| Compound | Space group | System | Theory | Remark | Result |
|---|---|---|---|---|---|
| LuTeBr | Pmmn | - | r2SCAN+rVV10 | - | theoretical electronic band gap of a single layer 1.64 eV; theoretical lowest single-layer direct bandgap 1.78 eV; theoretical SOC-included band gap Eg of the monolayer 1.53 eV |
| tetragonal Cu2InBSe4 | I-4 | Sn_In | r2SCAN with HSE06 band edges | - | emission FWHM at 300 K for hole capture in charge state 0 0.29 eV |
| tetragonal BiAl2S4 | P4/nnc | (101) facet, terminated by half a plane of S over half a plane of Al, half a plane of S, S, Al, S and Bi, from the bulk band edges | r2SCAN | - | IP 6.86 eV |
| tetragonal Fe2Pd3Au | P4/mmm | (100) facet, terminated by half a plane of Pd over Fe2Au | r2SCAN | - | work function φ 4.34 eV |
| Ag2MgSiS4 | I-4 | Mg on Si's site | r2SCAN with HSE06 band edges | - | E(0/1-) - E_VBM 0.89 eV; E_CBM - E(0/1-) 2.04 eV; E(1-/2-) - E_VBM 1.39 eV; E_CBM - E(1-/2-) 1.54 eV |
| Ta2V2C3 | C2/m | (001) surface, ending in V over C | r2SCAN | - | surface energy σ 2.41 J/m^2 |
| Dy2ZnS4 | Pnma | Zn vacancy | r2SCAN with HSE06 band edges | - | full width at half maximum of the emission band at 300 K for electron capture at charge -1 0.43 eV |
| tetragonal SrCu2O2 | I41/amd | (100) facet, terminated by half a plane of Cu over SrCuO2, from the bulk band edges | HSE06 | - | electron affinity χ 1.22 eV |
| Sr2Pd2In | C2/c | neutral Pd vacancy, Pd-rich | r2SCAN | - | ΔEf 1.60 eV |
| In0.75Dy0.25TaO4 | P2/c | random alloy | HSE06 | 4f levels left out | theoretical direct band gap 5.61 eV |
| orthorhombic LaAuZn3 | Cmcm | (101) facet, terminated by Zn over LaAuZn | r2SCAN | - | displacement of surface zinc atoms away from the middle of the slab -0.12 Å |
| β-tellurium dioxide | Pbca | Cl_O, site 8c at 0.21 0.08 0.67, in the growth that favours it most | r2SCAN+rVV10 with HSE06 band edges | - | energy of defect formation with the Fermi level at the gap centre 1.14 eV |
| hexagonal HfPdGa | P-62c | (11-22) facet, terminated by half a plane of Pd over Pd and Ga and, on the other side, terminated by half a plane of Pd over HfPd | r2SCAN | - | mean specific surface energy 1.78 J/m^2; average tensile surface stress (τ11 + τ22)/2 1.9 N/m |
| rhombohedral NiSnF6 | R-3 | (10-11) facet, terminated by half a plane of Ni over F | r2SCAN+U | - | occupied surface-state energy referenced to the valence band top 0.17 eV; mean of the two principal surface stresses (tension positive) -0.2 N/m |
| Na3NiH5 | Cmcm | (110) surface, ending in H over Na | r2SCAN | - | displacement of surface hydrogen atoms away from the middle of the slab -0.15 Å |
| Y0.5Zr0.5B2 | P6/mmm | random solid solution | r2SCAN | - | formation energy -0.82 eV per atom |
| monoclinic Ba2P2S6 (barium hexathiohypodiphosphate) | P21/c | As_S, site 4e at 0.31 0.53 0.25 | HSE06 | - | E(3+/2+) - E_VBM 0.26 eV; E_CBM - E(3+/2+) 4.04 eV; E(2+/1+) - E_VBM 0.35 eV; E_CBM - E(2+/1+) 3.94 eV; E(1+/0) - E_VBM 1.14 eV; E_CBM - E(1+/0) 3.15 eV |
| orthorhombic TlMoO2(PO4) | Fddd | (010) facet, terminated by 2 O over 4 O | r2SCAN | - | occupied surface-state energy referenced to the valence band top 0.17 eV; mean of the two principal surface stresses (tension positive) 0.2 N/m |
| RbPrTe4 | P4/nbm | (101) surface, ending in Te over Te | r2SCAN+rVV10 | - | displacement of surface tellurium atoms away from the middle of the slab -0.09 Å |
| orthorhombic TiGeO4 | Cmmm | N_O, site 4h at 0.2 0 0.5 | r2SCAN with HSE06 band edges | - | zero-phonon line energy E_ZPL for capture of an electron by the defect with charge 0 1.49 eV; dFC (electron capture, initial charge state 0) 1.16 eV; mean phonon energy ħω for electron capture at q = 0 68 meV; lower-bound estimate of the Huang–Rhys parameter S for electron trapping in charge state 0 17.2; classical energy barrier to non-radiative electron capture by the defect in charge state 0 0.02 eV |
| Ag3Co(CN)6 | P-31m | (0001) surface, ending in half a plane of Ag over 3 N, from the bulk band edges | HSE06 | - | IP 7.51 eV |
| cubic Cr3Rh | Pm-3n | (111) facet, terminated by half a plane of Rh over 3 Cr | r2SCAN | - | surface energy σ 2.16 J/m^2 |
| barite-type strontium sulfate | - | O_i, in the growth that favours it most | r2SCAN with HSE06 band edges | - | energy of defect formation with the Fermi level at the gap centre 2.72 eV |
| CuAu-I ordered InGaAs2 | P-4m2 | (V_Ga + Be_Ga) complex, an ordered alloy | HSE06 | Be_Ga–v_Ga can rearrange into a lower defect; another spin is within 0.1 eV | net spin moment at charge -2 2 μ_B |